First-principles data

Ca₃HoPd₄ [Im3̄m, #229] by r2SCAN → formation energy -0.74 eV per atom
alpha-As$_2$BaZn$_2$(001) surface [Pnma] by r²SCAN+rVV10 → surface energy 0.83 J/m²